Calculated properties

HfNb3O6 (R-3), Se substituting for O (3-fold site), 1 in 24
functional: r²SCAN+D3(BJ)
calculated largest energy gap near the Fermi level: 1.088 eV
calculated ε(lowest unoccupied) − ε(highest occupied): 1.088 eV

AlCoMn (P4/nmm)
functional: MACE-MPA-0 (machine-learned potential)
bulk modulus: 166 GPa

ordered MoS0.25Se1.25Te0.5 (P1), neutral molybdenum vacancy (site 2 of 4), supercell size: 24 atoms
functional: HSE06
calculated ε(lowest unoccupied) − ε(highest occupied): 0.000 eV

GePb4Te5(11-20) surface (R-3m), 8.9 Å thick film
functional: HLE16
electron affinity χ: 4.28 eV

CePPd (P63/mmc)
functional: r2SCAN
maximum site-projected spin moment: 0.877 μB

MgIn2SnAs4 (I-42m), Bi substituting for Mg, 1 in 5
functional: vdW-DF
remark: doubtful: it includes the strain energy of another functional's geometry
substitution energy: 2.50 eV

RhPt2Cu8 (C2/m), neutral C interstitial, 33-atom cell
functional: HISS
average DOS within approximately ±0.4 eV of the Fermi level: 0.259 states/eV per atom

AlBTa(001) surface (Cmcm), 6.2 Å thick film
functional: HSE06
calculated bandgap: 0.00 eV

MnPt6Zn5 (Cmmm), (010) surface, 12.0 Å film
functional: r2SCAN
remark: not the ground state
vacuum work function: 4.71 eV

BaGaAl (P-6m2), (11-20) surface, 13.3 Å film
functional: PBEsol+D3(BJ)
remark: doubtful: it includes the strain energy of another functional's geometry
surface energy γ: 1.11 J/m2

Tl3BS3 (P21/m), Al substituting for B, 1 in 4
functional: r²SCAN+rVV10
cell length a: 5.442 Å
b-axis length: 9.893 Å
lattice parameter c: 6.655 Å
doped-site bond distance d_avg, averaged over the 3 nearest neighbours: 2.153 Å
change in average atomic volume: 2.549 %

BaCoGa4 (Pmma), gold substituting for cobalt, 1/4 substitution
functional: PBEsol
average DOS within approximately ±0.4 eV of the Fermi level: 0.390 states/eV per atom

AgFeY3 (P21/m)
functional: r2SCAN
cell length a: 8.334 Å
b-axis length: 3.807 Å
lattice parameter c: 8.434 Å
volumetric mass density: 5.743 g/cm3
average nearest-neighbor distance: 2.749 Å
∠(a, c) of the conventional cell: 111.5 deg

Ag7AuCu (Cm)
functional: r2SCAN
atomic volume: 16.7 A^3/atom

RhTaZr2 (P4/mmm)
functional: r2SCAN
average DOS within approximately ±0.4 eV of the Fermi level: 0.841 states/eV per atom

NbSe8TiW2 (P-6m2), neutral tungsten vacancy, supercell size: 36 atoms
functional: optB88-vdW
average DOS within approximately ±0.4 eV of the Fermi level: 0.570 states/eV per atom

CaGe2Rh2 (I4/mmm), sodium substituting for calcium, 1/5 substitution
functional: r2SCAN
cell length a: 4.137 Å
lattice parameter c: 10.41 Å
doped-site bond distance d_avg, averaged over the 16 nearest neighbours: 3.268 Å
change in average atomic volume: -0.186 %

CdGe2Na6 (C2/m), indium substituting for cadmium, 1/4 substitution
functional: PBEsol
average DOS within approximately ±0.4 eV of the Fermi level: 0.237 states/eV per atom

Cs2F4V (I4/mmm)
functional: HSE06
remark: not the ground state
enthalpy of formation: -3.01 eV per atom

Cl3CuRb (C2/c), neutral hydrogen interstitial, relative to the pure elements, supercell of 40 atoms
functional: HSE06
remark: doubtful: it includes the strain energy of another functional's geometry
energy of formation: 0.53 eV

SrPbZnReO6 (I-4)
functional: r2SCAN
volumetric mass density: 8.473 g/cm3
average nearest-neighbor distance: 2.077 Å
cell length a: 5.549 Å
lattice parameter c: 8.179 Å
average distance from Sr to its 12 nearest neighbors: 2.823 Å
average distance from Pb to its 12 nearest neighbors: 2.823 Å

BrPoSc (Pmmn), two-dimensional (2D) nanosheet, 2-layer
functional: HSEsol
calculated bandgap: 0.83 eV

Nb14PtW (Cmmm), neutral niobium vacancy (site 2 of 6), relative to the pure elements, supercell of 32 atoms
functional: N12
remark: doubtful: it includes the strain energy of another functional's geometry
energy of formation: 3.19 eV

Ge2YZn2(110) surface (Cmcm), 7.8 Å thick film
functional: r2SCAN
vacuum work function: 4.17 eV